Computed values

According to r2SCAN with HSE06 band edges, Sb on Sn's site in inverse spinel Mg2SnO4 (space group Imma) (in the growth that favours it most) (remark: further charges may be stable) has a formation energy with the Fermi level at midgap of -0.64 eV. At the r2SCAN+rVV10 shifted to the HSE06 gap level, Na3CuCl6 (sodium copper chloride) (space group R-3m, rhombohedral) shows an optical constant n at 589 nm of 2.15. At the HSE06+SOC level, holes in Pb5I2F8 (space group R3m) shows a thermopower S with 1e+18 carriers/cm³ at 900 K of 614 uV/K, a thermopower S with 1e+19 carriers/cm³ at 900 K of 416 uV/K, a thermopower S with 1e+20 carriers/cm³ at 900 K of 228 uV/K and a thermopower S with 1e+21 carriers/cm³ at 900 K of 113 uV/K. At the r²SCAN level, Au-197 Mossbauer data on intermetallic Mn2RhAu (space group Pmmm, orthorhombic) shows a Mössbauer quadrupole splitting of gold of -1.82 mm/s, an Au-site Vzz of -16.4 ×10²¹ V/m² and an EFG asymmetry parameter η at the Au site of 0.56.